We ran r2SCAN+U on Cs2NiPdF6 (I4/mmm) and found that its magnetization M is 0.00 μB/atom.
When Lu2Rh2O7 (Fd-3m) is calculated with DFT-r2SCAN, the magnetization M is 0.18 μB/atom.